{"formula": "Sr₂Al₇Si", "sg": "#115", "xc": "r2SCAN meta-GGA", "3p-projected electron count per Al site in the occupied bands": 2.4, "centre of gravity of the occupied Al 3p states with respect to the Fermi energy [eV]": -3.27, "3p-projected electron count per Si site in the occupied bands": 2.9, "centre of gravity of the occupied Si 3p states with respect to the Fermi energy [eV]": -3.61}